DFT results

r2SCAN meta-GGA run on Zr2ZnIn, (100) surface slab, ~11 Å slab cut parallel to {110} of the tetragonal parent structure, with Sn occupying the outermost In sites finished: work function = 3.9 eV
DFT-LDA run on Pd8Cu, (110) film, about 12 Å thick ({100} on the underlying cubic axes) finished: work function = 5.5 eV
BLYP run on Y2IrNi(110) surface (space group Fm-3m, No. 225), d_slab = 7.1 Å finished: work function = 2.5 eV
vdW-DF3-opt2 run on V2IrC, (11-20) surface slab, around 7 Å in thickness, indices relative to the ordered structure's axes finished: work function = 4.5 eV
DFT (PBEsol) run on Ba2YMoO6 (space group Fm-3m), (110) surface, 8.8 Å film finished: work function = 3.0 eV
DFT (PBEsol) run on Ta3Mo(010) surface (space group P2_1/m, No. 11), d_slab = 9.2 Å finished: work function = 4.8 eV
DFT (PBEsol) run on TiW(110) surface (space group Cmme, No. 67), d_slab = 5.1 Å finished: work function = 3.9 eV
HSE06 hybrid DFT run on Hf6InN(11-20) surface (space group R-3, No. 148), d_slab = 12.6 Å finished: work function = 3.6 eV
TM run on Ag4Al3(101) surface (space group I4/mmm, No. 139), d_slab = 8.5 Å finished: work function = 4.2 eV
TM run on ScNi(110) surface (space group Pm-3m, No. 221), d_slab = 13.3 Å finished: work function = 3.7 eV
HSE06 hybrid DFT run on CoAgCu2 (space group R3m), (11-20) surface, 3.9 Å film finished: work function = 4.1 eV
N12 run on CaYPt2 (space group Amm2), (110) surface, 10.0 Å film finished: work function = 2.9 eV